CsCrSe<sub>2</sub> in R-3m; r2SCAN+rVV10; ρ<sub>calc</sub> 5.50 g cm⁻³; energy above the convex hull of competing phases -18 meV/atom; cohesive energy of the solid 3.58 eV per atom
Si9H in R-3m; DFT (PBE); ρ<sub>calc</sub> 2.07 g cm⁻³; energy above the convex hull of competing phases 8 meV/atom; cohesive energy of the solid 4.32 eV per atom
Re<sub>2</sub>TeSe<sub>3</sub> in P-1; r2SCAN+rVV10; ρ<sub>calc</sub> 9.17 g cm⁻³; energy above the convex hull of competing phases 40 meV/atom; cohesive energy of the solid 4.78 eV per atom
Hf2Ga2Sn in Fdd2; r2SCAN meta-GGA; ρ<sub>calc</sub> 10.85 g cm⁻³; energy above the convex hull of competing phases 113 meV/atom; cohesive energy of the solid 4.71 eV per atom; density of states at the Fermi level 0.22 per eV per atom
LaAuSn in P6<sub>3</sub>mc, no spin; r2SCAN meta-GGA; ρ<sub>calc</sub> 9.53 g cm⁻³; cohesive energy of the solid 4.49 eV per atom; density of states at the Fermi level 0.11 per eV per atom
Cd<sub>2</sub>PoTe in I-42d; r2SCAN+rVV10; ρ<sub>calc</sub> 6.46 g cm⁻³; energy above the convex hull of competing phases 2 meV/atom; cohesive energy of the solid 2.31 eV per atom
AlB<sub>3</sub>O<sub>6</sub> in C2; DFT (PBE); ρ<sub>calc</sub> 1.32 g cm⁻³; energy above the convex hull of competing phases 37 meV/atom; cohesive energy of the solid 6.60 eV per atom
NbRh in Pmma; r2SCAN meta-GGA; ρ<sub>calc</sub> 10.34 g cm⁻³; energy above the convex hull of competing phases 25 meV/atom; cohesive energy of the solid 6.36 eV per atom; density of states at the Fermi level 0.90 per eV per atom
ReB2-type MnB2 in P63/mmc, no spin; DFT (PBE); ρ<sub>calc</sub> 5.49 g cm⁻³; cohesive energy of the solid 5.83 eV per atom; density of states at the Fermi level 0.32 per eV per atom [measured: MnB2 (hexagonal, P6/mmm): density = 5.3 g/cm³ (298 K)]
Na<sub>2</sub>Pd<sub>3</sub>H<sub>8</sub> in Cmmm; r2SCAN meta-GGA; ρ<sub>calc</sub> 5.28 g cm⁻³; energy above the convex hull of competing phases 26 meV/atom; cohesive energy of the solid 2.77 eV per atom; density of states at the Fermi level 0.14 per eV per atom
Ca<sub>2</sub>CO<sub>2</sub>F<sub>4</sub> in Cmc2<sub>1</sub>; DFT (PBE); ρ<sub>calc</sub> 2.31 g cm⁻³; energy above the convex hull of competing phases 57 meV/atom; cohesive energy of the solid 5.51 eV per atom
Ni<sub>2</sub>(OH)<sub>3</sub>Br in P2<sub>1</sub>/m; DFT (PBE); ρ<sub>calc</sub> 3.83 g cm⁻³; energy above the convex hull of competing phases 81 meV/atom; cohesive energy of the solid 3.80 eV per atom